First-principles data

transition-state theory on optB88-vdW//r²SCAN+rVV10 predicts that the reaction [C6H6N]* + NiCp2 → C5H5* + [C6H6N]Ni(C5H5) (NiCp2 = bis(cyclopentadienyl)nickel) at a full inhibitor layer of aniline (bound by aniline → C6H6N* + ½ H2; 4.5 per nm²) on clean (100) surface of TiN (supercell area 1.78 nm², p_gas = 10 Pa) (remark: not checked against measurements; a structure isn't fully relaxed; from a constrained structure, not a true saddle; with estimated vibrations) has a log10 of the reactive sticking probability at 250 °C of -42.5.